Calculated properties

an adlayer of AlCl on Ru(0001) (1.02 nm² cell) was studied in optB88-vdW//rev-vdW-DF2 (remark: not checked against measurements; lies above a mixture of thinner and denser layers in rev-vdW-DF2), where its ΔE_ads per adsorbate (mean, 2.9 nm^-2, negative = exothermic) equals -3.09 eV, its ΔE_ads per adsorbate (mean, 3.9 nm^-2, negative = exothermic) equals -3.15 eV and its ΔE_ads per adsorbate (mean, 5.9 nm^-2, negative = exothermic) equals -3.22 eV.